## Sc2AgSn [Fm-3m, cubic]
vdW-DF-cx results
stiffness matrix element C44: 58.38 GPa
Poisson's ratio νH in the Hill approximation: 0.336

## Fr2AgGaF6 [Fm-3m]
PBEsol results
Poisson's ratio νH in the Hill approximation: 0.413